Computed values

r2SCAN predicts that HfNiAs [Pnma, #62] has a calculated E_gap of 0.00 eV.
PBE predicts that C15 NdMg2 has a shear modulus of 19 GPa and an elastic modulus of 48 GPa.
r²SCAN+U predicts that manganese(IV) fluoride (MnF4) [I41md, #109] has an enthalpy of formation of -2.43 eV per atom. As measured, MnF4 (phase not stated) has a formation enthalpy of -1108 kJ/mol (298 K).
PBE gives MgAgSn [F-43m, #216] a bulk modulus of 56 GPa.
r2SCAN predicts that NaTaS3 [Cmcm, #63] has an enthalpy of formation of -1.15 eV per atom.
r²SCAN+U predicts that iron(III) arsenate (FeAsO4) [P21/c, #14] has a bulk modulus of 217 GPa.
PBE predicts that GdMgCuAu [F-43m, #216] has a shear modulus of 10 GPa and an elastic modulus of 30 GPa.
r2SCAN predicts that Gd3O4F [R-3m, #166] has an enthalpy of formation of -3.84 eV per atom.
PBE predicts that titanium monosulphide (TiS) [P-6m2, #187] has a net magnetization of 0.00 μB/atom.
r2SCAN predicts that NiAlO2 [P63/mmc, #194] has an enthalpy of formation of -2.23 eV per atom.
r²SCAN+rVV10 gives Cs2PbF6 [P-3m1, #164] a net magnetization of 0.00 μB/atom.
PBE predicts that Ca4OCl6 [R3m, #160] has a ρ of 2.22 g/cm³ and an E_coh of 4.17 eV per atom.